{"formula": "KNaSmNbO₅", "sg": "P4/nmm", "xc": "GGA-PBEsol", "formation energy [eV per atom]": -2.63}
{"formula": "TiTa₂Si₂(100) surface", "sg": "P4/mbm", "case": "9.9 Å thick layer", "xc": "GGA-PBEsol", "calculated band gap [eV]": 0.00}
{"formula": "Ti₂MnIr₂NiAl₂", "sg": "P4̄m2", "case": "substitutional Pt on the Ni site (Pt_{Ni}), 1/4 substitution", "xc": "r²SCAN", "density of states within about 0.4 eV of the Fermi level [states/eV per atom]": 0.362}
{"formula": "CsAgCl₂", "case": "(001)-cut slab, ≈11 Å thick, Ag → Cu substitution at the outermost Ag sites", "xc": "PBEsol+D3", "electron affinity [eV]": 2.11}
{"formula": "ordered ZnS₀.₅Se₀.₅", "sg": "Pmm2", "xc": "r²SCAN", "lattice constant a [Å]": 3.906, "lattice constant b [Å]": 3.908, "lattice constant c [Å]": 16.57}
{"formula": "GaAlTeS", "sg": "P3m1", "xc": "HSE06+D3", "calculated band gap [eV]": 1.65}
{"formula": "Fe₃As(101̄0) surface", "sg": "P6₃/mmc", "case": "8.7 Å thick layer", "xc": "r²SCAN", "remark": "doubtful", "work function [eV]": 4.61}
{"formula": "Mn₃Ge(101̄1) surface", "sg": "P6₃/mmc", "case": "9.0 Å thick layer", "xc": "HSE", "remark": "doubtful", "work function [eV]": 3.95}
{"formula": "In₄BiSb₃", "sg": "I4mm", "xc": "HSE", "calculated band gap [eV]": 0.00}
{"formula": "MgHf₂C", "sg": "R3̄m", "case": "substitutional N on the C site (N_{C}), 1/13 substitution", "xc": "r²SCAN", "lattice constant a [Å]": 3.272, "lattice constant c [Å]": 23.26, "mean distance from the doped site to its 6 nearest neighbours [Å]": 2.247, "change in volume per atom [%]": -0.367}
{"formula": "Ag₄In(0001) surface", "sg": "R3̄m", "case": "11.7 Å thick layer", "xc": "r²SCAN", "remark": "doubtful", "density of states within about 0.2 eV of the Fermi level [states/eV per atom]": 0.369}
{"formula": "K₂Se₅(110) surface", "sg": "C2/m", "case": "12.3 Å thick layer", "xc": "r²SCAN", "electron affinity [eV]": 2.38}
{"formula": "alpha-BaCu₂S₂", "xc": "r2SCAN+D4", "calculated widest gap near the Fermi level [eV]": 1.317, "calculated gap between filled and empty levels [eV]": 1.317, "expt.": "band gap 2.3 eV (α)"}
{"formula": "Ir₂CoGe₄", "sg": "C2/m", "xc": "r²SCAN", "volume [Å³ per atom]": 16.3}
{"formula": "Zr₄PtCu(100) surface", "sg": "I422", "case": "13.3 Å thick layer", "xc": "optPBE-vdW", "remark": "doubtful: it includes the strain energy of another functional's geometry", "surface energy [J/m²]": 1.84}
{"formula": "ordered Zr₀.₅Ti₀.₅As", "sg": "P6₃mc", "xc": "r²SCAN", "lattice constant a [Å]": 3.742, "lattice constant c [Å]": 12.45}
{"formula": "Cs₂TcBr₄I₂", "sg": "I4/mmm", "xc": "PET-OMAD-S (machine-learned potential)", "formation energy [eV per atom]": -1.05}
{"formula": "CoNiGe", "case": "(101̄0)-cut slab, roughly 11 angstroms thick, using the ordered phase's crystallographic axes, outermost cobalt atoms replaced by iridium", "xc": "HSE", "net magnetic moment [μB per atom]": 0.42}
{"formula": "ordered Cd₀.₂₅Zn₀.₇₅Te", "sg": "Pmm2", "case": "neutral Zn vacancy defect (Vac_{Zn}) (site 1 of 2), supercell size: 32 atoms, reference: pure elements", "xc": "GGA-PBEsol", "remark": "doubtful", "formation energy [eV]": 1.97}
{"formula": "Au₃Ag₄", "sg": "Immm", "xc": "HSE", "remark": "doubtful: it includes the strain energy of another functional's geometry", "formation energy [eV per atom]": -0.06}
{"formula": "CsNaHgTe₂", "sg": "I4̄m2", "xc": "HSE", "calculated band gap [eV]": 1.14}
{"formula": "Pd6Sb2P", "sg": "P-62m", "xc": "HSE", "calculated band gap [eV]": 0.00}
{"formula": "ZrNiSi₂", "sg": "Cmcm", "xc": "GGA-PBEsol", "lowest optical phonon at the zone centre (negative if imaginary) [cm⁻¹]": 117.8}
{"formula": "CuB₂C₈N₈", "case": "freestanding sheet", "xc": "optPBE-vdW", "ionization potential [eV]": 9.06}